Computed values

gas-phase electron-impact dissociative ionization CHF2I + e⁻ → I⁺ + CHF2 + 2e⁻ by PBE0-D3(BJ)//ωB97X-D3(BJ) => thermodynamic threshold (T = 0 K) 12.56 eV
vacuum-separated HfO2 (011) slab containing 12 cation layers and constructed from the monoclinic structure (space group P21/c), pristine surface by r2SCAN+rVV10 (remark: not checked against measurements) => interlayer separation Δz between cation planes 1 and 2 (plane 1 at the surface, two-face average) 1.256 Å, interlayer separation Δz between cation planes 2 and 3 (plane 1 at the surface, two-face average) 2.270 Å, interlayer separation Δz between cation planes 3 and 4 (plane 1 at the surface, two-face average) 1.482 Å, interlayer separation Δz between cation planes 4 and 5 (plane 1 at the surface, two-face average) 2.159 Å, interlayer separation Δz between cation planes 5 and 6 (plane 1 at the surface, two-face average) 1.515 Å, interlayer separation Δz between cation planes 6 and 7 (plane 1 at the surface, two-face average) 2.145 Å
amorphous InGaZnO4, O atom (bonded to 1 In and 2 Ga; 3.82 Å from the defect) at interstitial H (charge +1; as a hydroxyl; nearest metals Ga at 2.4 Å, Ga at 2.7 Å, Zn at 2.7 Å, Ga at 2.8 Å and Ga at 3.2 Å) by LAK on r2SCAN geometries (remark: such values missed their lab check; a learned potential made the glass; includes a lasting rearrangement of the glass) => NQCC C_Q for ¹⁷O 5.07 MHz
neutral B atom interacting with a neutral Ni atom in vacuum, b = 0 trajectory on the lowest electronic state found, as a function of relative translational energy by scalar-relativistic Hartree-Fock (remark: not checked against measurements) => minimum internuclear distance at a collision energy of 10 eV 1.146 Å, minimum internuclear distance at a collision energy of 30 eV 0.899 Å, minimum internuclear distance at a collision energy of 100 eV 0.683 Å, minimum internuclear distance at a collision energy of 300 eV 0.502 Å, minimum internuclear distance at a collision energy of 1000 eV 0.3178 Å, minimum internuclear distance at a collision energy of 3000 eV 0.196 Å